- monoclinic ZnSrCsCl<sub>5</sub> in C2/c: r²SCAN+rVV10 electron density of states mass 0.47 m_e, effective density of conduction states at 300 K 8.2e+18 per cm³, distance to the next conduction band 0.98 eV, hole mass 5.7 m_e, hole density of states mass 5.3 m_e, effective density of valence states at 300 K 3.1e+20 per cm³
- Al2VO4(OH)3 in C2/m: DFT (r2SCAN) electron density of states mass 13 m_e, effective density of conduction states at 300 K 1.1e+21 per cm³, distance to the next conduction band 0.00 eV, hole mass 3.3 m_e, hole density of states mass 4.3 m_e, effective density of valence states at 300 K 2.2e+20 per cm³
- tetragonal NiFr<sub>2</sub>F<sub>4</sub> in I4/mmm: r²SCAN+U electron density of states mass 8.9 m_e, effective density of conduction states at 300 K 6.7e+20 per cm³, distance to the next conduction band of its spin 0.34 eV, hole mass 7.0 m_e, hole density of states mass 15 m_e, effective density of valence states at 300 K 1.4e+21 per cm³
- tetragonal PuK<sub>2</sub>O<sub>4</sub> in I4/mmm: DFT (r2SCAN) electron density of states mass 9.4 m_e, effective density of conduction states at 300 K 7.2e+20 per cm³, distance to the next conduction band of its spin 0.00 eV, hole mass 11 m_e, hole density of states mass 13 m_e, effective density of valence states at 300 K 1.1e+21 per cm³
- Fr2KInBr6 in Fm-3m: r²SCAN+rVV10 electron density of states mass 0.43 m_e, effective density of conduction states at 300 K 7.1e+18 per cm³, distance to the next conduction band 2.06 eV, hole mass 2.3 m_e, hole density of states mass 8.4 m_e, effective density of valence states at 300 K 6.1e+20 per cm³
- orthorhombic MnYSr<sub>2</sub>S<sub>5</sub> in Cmc2<sub>1</sub>: DFT (r2SCAN) electron density of states mass 4.6 m_e, effective density of conduction states at 300 K 2.4e+20 per cm³, distance to the next conduction band of its spin 0.05 eV, hole mass 3.5 m_e, hole density of states mass 3.4 m_e, effective density of valence states at 300 K 1.6e+20 per cm³
- triclinic C<sub>18</sub>H<sub>24</sub>N<sub>6</sub>O<sub>6</sub>S<sub>2</sub> in P-1: r²SCAN+rVV10 electron density of states mass 6.7 m_e, effective density of conduction states at 300 K 4.4e+20 per cm³, distance to the next conduction band 0.71 eV, hole mass 3.8 m_e, hole density of states mass 3.8 m_e, effective density of valence states at 300 K 1.9e+20 per cm³
- triclinic RuCu<sub>2</sub>AgF<sub>8</sub> in P-1: DFT (r2SCAN) electron density of states mass 2.8 m_e, effective density of conduction states at 300 K 1.2e+20 per cm³, distance to the next conduction band of its spin 0.19 eV, distance to the conduction bottom of the other spin 1.79 eV, hole mass 2.7 m_e, hole density of states mass 3.0 m_e
- monoclinic FeCuAg<sub>2</sub>F<sub>7</sub> in C2/c: r²SCAN+U electron density of states mass 16 m_e, effective density of conduction states at 300 K 1.6e+21 per cm³, distance to the next conduction band of its spin 0.29 eV, hole mass 13 m_e, hole density of states mass 17 m_e, effective density of valence states at 300 K 1.7e+21 per cm³
- monoclinic Ag<sub>2</sub>BaSiSe<sub>2</sub>S<sub>2</sub> in C2: r²SCAN+rVV10 electron density of states mass 0.26 m_e, effective density of conduction states at 300 K 3.4e+18 per cm³, distance to the next conduction band 1.45 eV, hole mass 0.42 m_e, hole density of states mass 0.43 m_e, effective density of valence states at 300 K 7.1e+18 per cm³
- rhombohedral FeCo<sub>2</sub>GeO<sub>6</sub> in R3: r²SCAN+U electron density of states mass 18 m_e, effective density of conduction states at 300 K 1.9e+21 per cm³, distance to the next conduction band of its spin 0.08 eV, hole mass 6.9 m_e, hole density of states mass 12 m_e, effective density of valence states at 300 K 1e+21 per cm³
- monoclinic PuHoRb<sub>2</sub>Te<sub>4</sub> in P2/m: r²SCAN+rVV10 electron density of states mass 10 m_e, effective density of conduction states at 300 K 8.4e+20 per cm³, distance to the next conduction band of its spin 0.00 eV, hole mass 1.2 m_e, hole density of states mass 1.3 m_e, effective density of valence states at 300 K 3.5e+19 per cm³
- rhombohedral TlRb<sub>2</sub>AsF<sub>6</sub> in R3: DFT (r2SCAN) electron density of states mass 1.9 m_e, effective density of conduction states at 300 K 6.4e+19 per cm³, distance to the next conduction band 0.32 eV, hole mass 1.4 m_e, hole density of states mass 1.4 m_e, effective density of valence states at 300 K 4.3e+19 per cm³
- triclinic WDyO<sub>4</sub>Br in P-1: DFT (r2SCAN) electron density of states mass 1.6 m_e, effective density of conduction states at 300 K 5.1e+19 per cm³, distance to the next conduction band 0.17 eV, hole mass 1.2 m_e, hole density of states mass 5.7 m_e, effective density of valence states at 300 K 3.5e+20 per cm³
- monoclinic TiLiF<sub>5</sub> in C2/c: DFT (r2SCAN) electron density of states mass 19 m_e, effective density of conduction states at 300 K 2.1e+21 per cm³, distance to the next conduction band 0.00 eV, hole mass 9.3 m_e, hole density of states mass 8.4 m_e, effective density of valence states at 300 K 6.2e+20 per cm³
- triclinic C<sub>17</sub>H<sub>19</sub>IN<sub>2</sub>O in P-1: r²SCAN+rVV10 electron density of states mass 3.3 m_e, effective density of conduction states at 300 K 1.5e+20 per cm³, distance to the next conduction band 0.15 eV, hole mass 22 m_e, hole density of states mass 13 m_e, effective density of valence states at 300 K 1.1e+21 per cm³